First-principles data

| compound | symmetry | case | measured | theory | remark | result |
|---|---|---|---|---|---|---|
| Cd3 S2 Sn1 Te2 | P4/mmm | - | - | r2SCAN+SOC | - | DOS within ~0.2 eV of E_F 0.137 states/eV per atom |
| B2 PdMn | - | - | PdMn (P4/mmm): ordered moment = 4.4 μB (for Mn, neutron diffraction) | revPBE | not the ground state | DOS within ~0.2 eV of E_F 0.514 states/eV per atom; mean magnitude of the group velocity on the Fermi surface 6.490 10⁵ m/s; spin polarisation in the vicinity of the Fermi level -39.39 %; largest single-site spin moment (m_max) 4.120 μB |
| As2Pd | I4/mmm | - | - | LDA | - | DOS within ~0.2 eV of E_F 0.411 states/eV per atom; mean magnitude of the group velocity on the Fermi surface 7.894 10⁵ m/s |
| As2 P1 Tl1 Zn3 | P6̄m2 | -1% (0001) biaxial strain | - | WC | - | DOS within ~0.2 eV of E_F 0.396 states/eV per atom |
| Mg2Cd | Cmcm | +1.6% uniaxial strain along [010] | - | PBE | - | DOS within ~0.2 eV of E_F 0.331 states/eV per atom; E_strain 1.110 meV atom⁻¹; applied uniaxial stress (σ > 0 for tension) 1.010 GPa |
| Nb1 O6 Ru1 Sr2 | I4/m | +0.75% (001) biaxial strain | - | PBE | - | DOS within ~0.2 eV of E_F 0.355 states/eV per atom; spin polarisation in the vicinity of the Fermi level -60.68 %; largest single-site spin moment (m_max) 0.623 μB |
| Co1 Fe7 | P6̄m2 | - | - | r2SCAN+rVV10 | - | DOS within ~0.2 eV of E_F 1.030 states/eV per atom; spin polarisation in the vicinity of the Fermi level -75.47 %; largest single-site spin moment (m_max) 2.570 μB |
| Cd3Se2Te | P-3m1 | - | - | PBEsol | - | DOS within ~0.2 eV of E_F 0.248 states/eV per atom |
| gamma-Ni | - | - | shear modulus = 76 GPa (electroformed), Young's modulus = 207 GPa, C11 = 261 GPa | PBEsol | - | DOS within ~0.2 eV of E_F 1.628 states/eV per atom; mean magnitude of the group velocity on the Fermi surface 2.896 10⁵ m/s; spin polarisation in the vicinity of the Fermi level -78.80 %; G_VRH 109.6 GPa; Hill-averaged Young's modulus 284.0 GPa; single-crystal elastic constant C11 320.9 GPa |
| C1 Ge1 Si2 | Cm | at p = 4 GPa | - | LAK | - | DOS within ~0.2 eV of E_F 0.091 states/eV per atom |
| Co2RuPd2Si5 | P4mm | - | - | WC | - | DOS within ~0.2 eV of E_F 0.524 states/eV per atom |
| O6 Pb2 Ru1 Zr1 | P4/mmm | - | - | WC | - | DOS within ~0.2 eV of E_F 0.357 states/eV per atom; spin polarisation in the vicinity of the Fermi level -21.79 %; largest single-site spin moment (m_max) 1.039 μB |
| As2 Eu1 Ni2 | I4/mmm | - | - | r²SCAN | doubtful | DOS within ~0.2 eV of E_F 0.882 states/eV per atom; spin polarisation in the vicinity of the Fermi level 46.76 % |
| Ge4SnSeTe4 | P4mm | - | - | rev-vdW-DF2 | doubtful | DOS within ~0.2 eV of E_F 0.448 states/eV per atom |
| Nb1 Si2 Ta2 Zr1 | Amm2 | at p = 6 GPa | - | PBE | - | DOS within ~0.2 eV of E_F 0.682 states/eV per atom |
| ZrSeTe | - | sheet | - | PBE | - | DOS within ~0.2 eV of E_F 0.271 states/eV per atom |
| O4 Ti1 W1 | Cmmm | +2.4% strain applied along the [001] axis | - | PBEsol | - | DOS within ~0.2 eV of E_F 0.671 states/eV per atom |
| N2 Ta1 V1 | P6̄m2 | -2.4% (101̄0) biaxial strain | - | WC | - | DOS within ~0.2 eV of E_F 0.108 states/eV per atom |
| LiSb2 | Cmcm | - | - | PBE+D3 | doubtful | DOS within ~0.2 eV of E_F 0.395 states/eV per atom |
| Ag1 W3 | P2/m | -2% strain applied along the [010] axis | - | PBEsol | - | DOS within ~0.2 eV of E_F 0.637 states/eV per atom |
| CsCl-type AlRu | - | - | - | revPBE | - | DOS within ~0.2 eV of E_F 0.831 states/eV per atom; mean magnitude of the group velocity on the Fermi surface 5.335 10⁵ m/s |
| Al1 Mn3 | I4/mmm | -1% (001) biaxial strain | - | r²SCAN | - | DOS within ~0.2 eV of E_F 0.566 states/eV per atom; mean magnitude of the group velocity on the Fermi surface 3.007 10⁵ m/s; spin polarisation in the vicinity of the Fermi level -71.07 %; largest single-site spin moment (m_max) 3.628 μB; E_strain 1.504 meV atom⁻¹; mean in-plane stress (negative in compression) -1.720 GPa |
| BaAg2Ga | R-3m | +1.5% biaxial strain in the (0001) plane, other dimensions held | - | PBE+D4 | - | DOS within ~0.2 eV of E_F 0.584 states/eV per atom |
| C1 N2 Ta4 | I4/mmm | - | - | PBE | - | DOS within ~0.2 eV of E_F 0.411 states/eV per atom |
| Ag1 Au2 Cu1 Sn2 | Immm | - | - | PBE | - | DOS within ~0.2 eV of E_F 0.352 states/eV per atom |
| Cd3WS6 | Fm-3m | - | - | PW91 | - | DOS within ~0.2 eV of E_F 0.823 states/eV per atom |
| Ti2VCN2 | P-3m1 | +1.6% uniaxial strain along [0001] | - | PBEsol | doubtful | DOS within ~0.2 eV of E_F 0.485 states/eV per atom |
| Cu6InSn | P4/mmm | - | - | PBEsol | doubtful | DOS within ~0.2 eV of E_F 0.308 states/eV per atom |
| WVO4 | I-4m2 | started as Imm2 | - | PBE | - | DOS within ~0.2 eV of E_F 0.514 states/eV per atom; spin polarisation in the vicinity of the Fermi level 77.37 %; largest single-site spin moment (m_max) 2.020 μB; E − E(I4̄m2) 0.00 meV atom⁻¹ |
| Fe2Co4PbSi | R-3m | +1% biaxial strain in the (0001) plane, other dimensions held | - | RPBE | - | DOS within ~0.2 eV of E_F 0.672 states/eV per atom; spin polarisation in the vicinity of the Fermi level -33.25 %; largest single-site spin moment (m_max) 2.795 μB |
| C1 K4 Se1 Zn1 | R3m | - | - | LDA | doubtful | DOS within ~0.2 eV of E_F 0.101 states/eV per atom |
| Mo1 Se4 Ta1 | - | atomically thin sheet, biaxial in-plane strain ε = +2.4% | - | PBE+rVV10L | - | DOS within ~0.2 eV of E_F 0.523 states/eV per atom |